Simulation summary

Within PET-OMat-S (machine-learned potential), ZrNiGa in P6₃/mmc (remark: without LO-TO splitting) is found to have a maximum zone-center phonon frequency (no LO-TO splitting) of 249 1/cm.
Mg₄NiRhCo₂Sb₄ in I222 was studied in PBEsol, where its theoretical energy band gap equals 0.00 eV.
VMn₂Ge in P4/mmm (+2.4% biaxial strain in the (100) plane, other dimensions held) was studied in AM05, where its magnetic moment per atom equals 0.24 μB/atom.
ZnAuAg₃ in Cm (Cm order with 100% unlike pairs) was studied in r2SCAN (remark: doubtful: the k-mesh, or the interpolation on it, may be too coarse), where its lattice constant a equals 8.880 Å and its unit-cell edge length c equals 6.263 Å.
Ba₃SrFe₂O₉ in P3̄m1 was studied in WC, where its magnetic moment per atom equals 0.00 μB/atom.
Within PBEsol0, MnSTe in F4̄3m is found to have an average volume per atom of 18.0 A^3/atom.
Within LDA, Zr₃Mo₅ in Im3̄m is found to have an average volume per atom of 16.8 A^3/atom.
MnPtSn in F-43m (on the lattice of UPtSn) was studied in r2SCAN+SOC, where its magnetic moment per atom equals 1.43 μB/atom. In the lab, unstrained MnPtSn (C1b, F-43m) shows a saturation moment per atom of 1.14 μB.